## PrTl (Pm-3m)
r2SCAN results
wavelength (dip in reflectance): 390 nm
reflectance (dip in reflectance): 47 %

## AlZnPt2Sr (#119)
r2SCAN results
wavelength (dip in reflectance): 690 nm
reflectance (dip in reflectance): 60 %

## Sr2Ag6P5 (I4/mmm)
r2SCAN results
wavelength (dip in reflectance): 690 nm
reflectance (dip in reflectance): 32 %

## SrPdZnGe2 (I-4m2)
r2SCAN results
wavelength (dip in reflectance): 720 nm
reflectance (dip in reflectance): 34 %